Formula, Space group, System, Theory, Remark, E_vac − E_F [eV]
Au4Ag3(010) surface, #71, film thickness 10.2 Å, r2SCAN meta-GGA, -, 4.6
CoAu2AgIn(11-20) surface, #156, film thickness 8.7 Å, r2SCAN meta-GGA, "doubtful: the cells may differ in a second way, such as a distortion that only some of them made, so their differences needn't come from the stated change", 4.5
HfIn2(001) surface, #141, film thickness 6.7 Å, HSE06 hybrid DFT, -, 4.0
Bi3Te2Se2(001) surface, #12, film thickness 14.8 Å, HSE06 hybrid DFT, -, 4.0
La2AuGe, -, "film with its surfaces parallel to the (110) planes, slab thickness of about 10 Å, indexed in the ordered cell, La atoms nearest the surface replaced with Y", DFT (PBEsol), -, 3.5
RhCoAl2(110) surface, #225, film thickness 4.1 Å, DFT (PBEsol), -, 4.8
Ti2Ta, -, "(10-11) film, about 9 Å thick, with Hf for the outermost Ti", HSE06 hybrid DFT, -, 4.6
Mg4In4Sn(001) surface, #139, film thickness 8.8 Å, r2SCAN meta-GGA, -, 3.9
Sc4CoNi3(110) surface, #123, film thickness 11.0 Å, HSE06 hybrid DFT, doubtful, 3.8
Sc2ZrN3, -, "film with its surfaces parallel to the (001) planes, approx. thickness: 10 Å, orientation: {110} (parent cubic basis)", r2SCAN meta-GGA, -, 2.2
TaW2S6, Cm, "sheet, 1 layer", rVV10, -, 5.8
NiCuAl2(110) surface, #225, film thickness 10.3 Å, r2SCAN meta-GGA, -, 4.7